vysotskite (palladium(II) sulfide) (space group P4₂/m), (111) surface
functional: DFT (r2SCAN)
remark: may be polar
E_surf: 1.0 J/m2

Sn₂K₂O₃ (space group P4₂/nnm)
functional: r2SCAN+rVV10
density ρ: 4.17 g/cm³
energy above the convex hull of competing phases: 6 meV atom⁻¹
E_coh per atom: 4.10 eV/atom
experiment: Sn2K2O3 (rhombohedral, R-3m): density = 3.98 g/cm³

TaLiSiO₅ (space group P2₁/c)
functional: hybrid DFT (HSE06)
calculated VBM–CBM gap: 5.5 eV

Ba₄PoS₃ (space group C2/m)
functional: r2SCANh
calculated minimum direct energy gap: 2.49 eV
calculated energy gap including spin-orbit interaction: 1.90 eV
density ρ: 4.90 g/cm³
energy above the convex hull of competing phases: 49 meV atom⁻¹

AlHfSc (space group Cmmm)
functional: DFT (r2SCAN)
remark: the magnetic order is undecided
net magnetic moment μ: 0.0 μB/atom

Hf₅N₂ (space group C2/c), neutral Vac_N defect
functional: DFT (r2SCAN)
total magnetic moment difference (cell with one vacancy minus perfect cell): 0.00 μ_B

ordered Ge₀.₂₅Si₀.₇₅O₂ (space group Cc), (130) surface
functional: DFT (r2SCAN)
remark: perhaps lowered by a distortion
E_surf: 2.1 J/m2

LiCu2SbS4 (space group I-42m)
functional: HSE06+D3
net magnetic moment μ: 0.0 μB/atom

MoPb₁₂KS₁₄ (space group P1), (110) surface
functional: r2SCAN+rVV10
E_surf: 0.5 J/m2

Hf₂Be₃O₇ (space group P4̄2₁m)
functional: DFT (r2SCAN)
r2SCAN electronic dielectric constant: 4.02

MoZn₁₆Si₁₅N₃₂ (space group P1)
functional: r2SCANh
average volume per atom: 10 Å3/atom

Ru₄Ca₂BaSi₄ (space group I4mm)
functional: DFT (r2SCAN)
net magnetic moment μ: 0.0 μB/atom

AlCuBO₄ (space group Pnma), (010) surface
functional: r2SCAN+U
ionisation energy: 5.7 eV

V₂Bi₃Br₄ (space group P1̄)
functional: r2SCAN+rVV10
largest atom-resolved magnetic moment: 2.52 μ_B
saturation magnetization: 0.00 T
min(E_non-FM) − EFM: -52 meV per magnetic atom

AlRe₃HfSc (space group R3m)
functional: DFT (r2SCAN)
mean formation energy of a set of vacancies: 3.34 eV

La₂Lu₁₀Mg₉Ga₄Ge₅Ta₂O₄₈ (space group I4̄), (100) surface
functional: DFT (r2SCAN)
E_surf: 2.6 J/m2

GeTa₂Te₄ (space group P2₁/c)
functional: r2SCAN+rVV10
net magnetic moment μ: 0.0 μB/atom

HfPt2CdAs2 (space group I-42d)
functional: DFT (r2SCAN)
net magnetic moment μ: 0.0 μB/atom

TiSbTe₄ (space group Cm)
functional: r2SCAN+D4
density ρ: 6.34 g/cm³

MoNbAs₂S₄ (space group P2₁/c)
functional: DFT-PBEsol
average volume per atom: 19 Å3/atom

Cu₇Te₆ (space group P3̄m1)
functional: r2SCAN+rVV10
density ρ: 7.03 g/cm³
energy above the convex hull of competing phases: 65 meV atom⁻¹
E_coh per atom: 3.39 eV/atom
density of states at the Fermi energy: 0.61 per eV per atom

Ca5Y4Ge10 (space group Amm2)
functional: DFT (r2SCAN)
average volume per atom: 23 Å3/atom

PdSi₉ (space group I4̄m2)
functional: DFT (r2SCAN)
bulk modulus B: 103 GPa

N₃H₁₂NaSn₄F₁₂ (space group P1)
functional: hybrid DFT (HSE06)
calculated minimum direct energy gap: 5.00 eV
calculated energy gap including spin-orbit interaction: 4.99 eV